Calculated properties

PBEsol ΔSCF on r²SCAN+rVV10 geometries predicts that a surface Cu atom (bonded to 9 Cu, and to Si of the adsorbate; level with the adsorbate-free surface's top heavy atom) beside intact adsorbed SiCl3 on bare Cu(111) surface (θ = 1.14 nm⁻²) (remark: its lab check passed, but had no case like this) has a BE(Cu 2p3/2) relative to the Fermi edge with single-line experimental calibration of 933.22 eV and a Cu 2p3/2 binding energy shift relative to the substrate peak of 0.41 eV.